Calculated properties

1. Na₂O₇P₂Pt₂S (Cm, #8): WC (remark: doubtful: the cell and its end members may not have kept one structure) energy of mixing from NaPtPS4 and NaPtPO4 in the I4/mcm structure 13.93 meV/atom
2. Na₂OP₂Pt₂S₇ (Cm, #8): DFT-HSE06 (remark: doubtful: it includes the strain energy of another functional's geometry) energy of mixing from NaPtPS4 and NaPtPO4 in the I4/mcm structure 12.92 meV/atom